DFT results

DFT-HSE06 gives tin(IV) oxide (space group No. 61) a calculated lowest direct band-gap energy E_dir of 3.110 eV. When SnO2 (P42/mnm) is measured, the band gap is 3.5 eV (n-type electrode).

DFT-r2SCAN predicts that MgHg₃ZnTe₅ (space group No. 160) (at 3 gigapascals) has a calculated lowest direct band-gap energy E_dir of 0.354 eV.

DFT-HSE06 predicts that AgBSe₂ (space group No. 9) (at 8 gigapascals) (remark: doubtful) has a calculated lowest direct band-gap energy E_dir of 0.517 eV.

DFT-PBEsol gives MgZnHgO₃ (space group No. 10) (+2% [001] uniaxial strain) a calculated lowest direct band-gap energy E_dir of 1.062 eV.

RS-DDH predicts that greenockite (cadmium monosulfide) (-1% [112̄0] uniaxial strain) has a calculated lowest direct band-gap energy E_dir of 2.260 eV. When unstrained CdS (greenockite, P63mc) is measured, the band gap is 2.4 eV.

DFT (LDA) gives BaGeAs₂O₈ (space group No. 12) ((001) in-plane biaxial strain of -0.5%) a calculated lowest direct band-gap energy E_dir of 3.241 eV.

DFT-HSE06 predicts that Na₄InI₅ (space group No. 71) (lattice parameters set to Na₄AgI₅ values) has a calculated lowest direct band-gap energy E_dir of 2.764 eV.

r2SCAN0 predicts that CdPb₃SeTe₃ (space group No. 160) has a calculated lowest direct band-gap energy E_dir of 1.888 eV.

vdW-DF-cx predicts that Cu3VS2Te2 (space group Cmm2) has a calculated lowest direct band-gap energy E_dir of 0.970 eV.

DFT-HSE06 predicts that zinc blende carborundum (sheared by +2.25% between the [110] and [001] axes) has a calculated lowest direct band-gap energy E_dir of 5.687 eV. Experimentally, unstrained SiC (3C, F-43m) has a smallest direct gap of 5.8 eV (X5v-X1c critical point transition, assigned with band calculation, reflectivity).

DFT-HSE06 predicts that Mg₂ZnC₃N₆ (space group No. 12) (at 8 gigapascals) has a calculated lowest direct band-gap energy E_dir of 4.723 eV.

evGW@r2SCAN gives Hg₂Cd₂S₃Se (space group No. 156) a calculated lowest direct band-gap energy E_dir of 0.770 eV.

DFT-HSE06 predicts that Na2Ti2O5 (space group C2/m) has a calculated lowest direct band-gap energy E_dir of 4.892 eV.

DFT (LDA) predicts that BaLaNO (space group No. 160) has a calculated lowest direct band-gap energy E_dir of 0.909 eV.

DFT-HSE06 predicts that GaSbSSe3 (space group P1) has a calculated lowest direct band-gap energy E_dir of 2.453 eV, a directional harmonic mean hole mass ⟨1/mh*⟩⁻¹ of 0.567 m_e, an isotropic shear modulus μ (Hill approximation) of 9.76 GPa, a VRH Young's modulus of 23.92 GPa, a VRH Poisson's ratio of 0.226 and a speed of sound (longitudinal, polycrystalline) of 2.553 km/s.

DD-r2SCANH predicts that ordered In₀.₂₅Al₀.₇₅As (space group No. 215) (-0.8% [001] uniaxial strain) has a calculated lowest direct band-gap energy E_dir of 2.246 eV.